Simulation summary

Compound, Symmetry, Functional, Result
In5RuY, P4/mmm, DFT (r2SCAN), states at the Fermi level 0.38 per eV per atom
Y2Ni4IrGe3, P-4m2, DFT (r2SCAN), formation energy -0.6 eV per atom
PdRhLa2, P21/m, DFT (r2SCAN), interband ε2 (3 eV) 14; interband ε2 (5 eV) 8.5
Pd6La2Si, Immm, DFT (r2SCAN), interband ε2 (3 eV) 14; interband ε2 (5 eV) 7.5